Simulation summary

SrGe on SiGe(110) by r²SCAN -> interface energy 0.619 J/m^2
LaGe on top of SiGe(001) by r²SCAN -> interface energy 0.340 J/m^2